Computed values

* 3R-molybdenum(IV) sulfide (No. 160), ultrathin sheet, 4 monolayers: non-SCC DFTB+LJ (tight binding) average electron effective mass 0.60 m₀
* BiSeI (Pnma), Sb substituting for Bi, 1 in 8: HSE06 computed largest Eg near the Fermi energy 2.140 eV, computed gap between the highest occupied and lowest unoccupied levels 2.140 eV; vs observed: undoped BiSeI (Pnma): optical gap 1.28 eV (optical absorption)
* CoRh2CuAl8 (No. 65): PBE N(E) within ~0.4 eV of EF 0.414 states/eV per atom
* Li2AgSn2 (No. 141), (0 0 1) slab, t_film = 9.9 Å: PBE+D3 work function φ 4.07 eV
* Al5InP3As3 (Cm), (010) surface, 6.0 Å film: HSE06@PBE computed energy gap 1.01 eV
* Rb3NbO8 (I-42m), F substituting for O (site 1 of 2), 1 in 16: r2SCAN d_avg (doped site to nearest atom) 2.082 angstrom, relative change in mean atomic volume 4.930 %
* IrPtSi2 (P21/m), (001) surface, 12.1 Å film: PBEsol surface energy γ 2.16 J/m^2
* MnZn (Pm-3m), neutral Zn-on-Mn antisite, 32-atom cell, Mn-rich: SevenNet-0 (machine-learned potential) defect formation enthalpy ΔHf -0.12 eV
* Mg2SnSiN4 (No. 82), neutral interstitial silicon, 32-atom cell, chemical potentials of the pure elements: PBEsol+D3(BJ) (remark: doubtful: it includes the strain energy of another functional's geometry) defect formation enthalpy ΔHf 4.01 eV
* SiGe5N8 (No. 6): PBEsol+D3 (remark: doubtful: it includes the strain energy of another functional's geometry) mixing enthalpy with respect to P63/m Si3N4 and P63/m Ge3N4 11.17 meV per atom
* ScGa2AlO6 (No. 146), germanium-for-aluminum substitution, sublattice concentration 1/4: SevenNet-0 (machine-learned potential) substitutional energy 4.17 eV
* HfZrSe2Te2 (No. 10), ultrathin sheet, 1 layer thick: PBE+D3(BJ) mean nearest-neighbor separation 2.748 angstrom, out-of-plane distance between the outermost atoms 3.770 angstrom, unit-cell edge length a 3.760 angstrom, cell length b 6.627 angstrom
* cubic Laves phase NbCr2, molybdenum-for-chromium substitution, sublattice concentration 1/16: LDA (remark: doubtful: it includes the strain energy of another functional's geometry) substitutional energy 0.34 eV
* 1T-PtSe2 (P-3m1), neutral Se interstitial, 27-atom cell: PBE+D3(BJ) N(E) within ~0.4 eV of EF 0.383 states/eV per atom
* Mg2OsH6 (No. 225), (1 1 1) slab, t_film = 3.8 Å: SCAN E_vac − E_VBM 5.43 eV
* RuPt (No. 12): r2SCAN N(E) within ~0.4 eV of EF 1.260 states/eV per atom
* SnPtSSe3 (No. 156), neutral missing platinum atom, calculated in a cell of 24 atoms: r2SCAN (remark: doubtful) N(E) within ~0.4 eV of EF 0.300 states/eV per atom
* InAlPSb (No. 156): PET-OMat-S (machine-learned potential) Hill shear modulus 21.40 GPa, aggregate Young's modulus Y (VRH) 55.96 GPa, C11 71.76 GPa, C12 32.13 GPa, C13 32.85 GPa, C33 102.7 GPa
* orthorhombic CV2, (0 1 0) slab, t_film = 8.6 Å: PET-OMAD-S (machine-learned potential) surface energy γ 3.47 J/m^2
* Pb3ZrTi2O9 (P4mm), neutral O vacancy (site 2 of 6), 30-atom cell, from the pure elements: LDA (remark: doubtful: it includes the strain energy of another functional's geometry) defect formation enthalpy ΔHf 5.43 eV
* Mg5AlIn (No. 12): PBE average bond length from In to its 10 closest atoms 3.079 angstrom, average bond length from Al to its 10 closest atoms 2.972 angstrom
* Zr3Ta2C5 (No. 12), tungsten-for-zirconium substitution (site 2 of 2), sublattice concentration 1/9: r2SCAN N(E) within ~0.4 eV of EF 0.245 states/eV per atom
* YSc2In2N5 (No. 8), neutral missing nitrogen atom (next to 1 In, 3 Sc and 2 Y), 30-atom cell, chemical potentials of the pure elements: PBEsol defect formation enthalpy ΔHf 3.33 eV
* Sn2ZrTiO6 (No. 99): LDA+U average electron effective mass 0.30 m₀
* NiPt (No. 166), (10-10) slab, t_film = 6.2 Å: PBEsol mean nearest-neighbor separation 2.501 angstrom, slab thickness between the outermost nuclei 5.227 angstrom, smallest interatomic separation 2.422 angstrom
* GeSe (germanium monoselenide), arsenic-for-selenium substitution in a sheet, in-plane biaxial strain ε = -1%, substitution fraction 1/16: PBE+D3(BJ) (remark: doubtful) E_vac − E_VBM 4.84 eV
* BC15, sheet, close pair: WC (remark: doubtful: it includes the strain energy of another functional's geometry) defect pairing energy (negative when pairing is favourable) 0.876 eV
* IrPt (No. 123): PBE (remark: doubtful: it includes the strain energy of another functional's geometry) ΔE_mix vs. Fm-3m Pt and Fm-3m Ir 121.2 meV per atom
* TiO2 (titania) (No. 180), aluminum-for-titanium substitution, sublattice concentration 1/9: PBEsol unit-cell edge length a 5.691 angstrom, c 6.244 angstrom, mean dopant-site bond length (CN = 4) 1.754 angstrom, relative change in mean atomic volume -1.022 %
* WMoS2Te2 (No. 156), neutral missing molybdenum atom (next to 3 S and 3 Te), 36-atom cell, chemical potentials of the pure elements: PBEsol (remark: doubtful: it includes the strain energy of another functional's geometry) defect formation enthalpy ΔHf 3.63 eV
* Mg3Zn5O8 (No. 156): PBEsol unit-cell edge length a 3.255 angstrom, c 20.60 angstrom
* LaYAl2O6 (No. 155), neutral missing yttrium atom, 40-atom cell, chemical potentials of the pure elements: SevenNet-l3i5+D3(BJ) (machine-learned potential) defect formation enthalpy ΔHf 11.88 eV